DFT results

| compound | space group | theory | magnetic moment per atom [μ_B/atom] |
|---|---|---|---|
| YCu4Zn2 | I4/mmm | r²SCAN | 0.00 |
| Ge2AsTe3 | Immm, #71 | r2SCAN+rVV10 | 0.00 |
| Y2Sc2Ga2O | I4/mmm, #139 | r²SCAN | 0.00 |
| CsZn4As3 | P4/mmm | r2SCAN+rVV10 | 0.00 |
| Sc2BiTe | Pbcm, #57 | r²SCAN | 0.00 |
| YCu2P2 | P-3m1, #164 | r²SCAN | 0.00 |
| AuAlSiO4 | R3c, #161 | r²SCAN | 0.00 |
| Hf4CoGa | P4/nbm, #125 | r²SCAN | 0.03 |